First-principles data

Mo(Mg) Σ3 (111)/[1-10] symmetric tilt grain boundary, bcc Mo host with Mg at the boundary, 1 solute atom per 0.69 nm²
functional: r²SCAN
remark: this method missed its lab check
segregation energy at the most stable site, relative to a substitutional site in bulk Mo (negative = favorable segregation): -0.64 eV